Simulation summary

copper zinc oxide Cu2ZnO4 in I41/amd; PBEsol+D3(BJ) (remark: doubtful: it includes the strain energy of another functional's geometry); energy relative to the I41/a phase: 14.46 meV per atom